Calculated properties

| formula | case | theory | remark | La segregation energy with respect to the middle of the slab (negative values favour segregation) [eV per La] |
|---|---|---|---|---|
| a free-standing (111) film of 6 cation layers cut from monoclinic (P21/c) HfO2 | bare, doped with 1 La for Hf and 1 interstitial H per 49 Å² cell, dopants in the second cation layer | one-shot HSE06 on r²SCAN+rVV10 orbitals and geometries | the same calculation in r2SCAN+rVV10 missed its lab check | -1.135 |
| unsupported 6-cation-layer Hf0.5Zr0.5O2 (001) slab cleaved from the antipolar Pbca phase | indexed on a 10.0 × 5.2 × 5.1 Å cell, Hf and Zr in alternate planes, bare, doped with 2 La for Hf and 1 O vacancy per 53 Å² cell, dopants in the outermost cation layer | one-shot HSE06 on r²SCAN+rVV10 orbitals and geometries | the same calculation in r2SCAN+rVV10 missed its lab check; the doped film is only metastable with the dopants in the middle | -1.235 |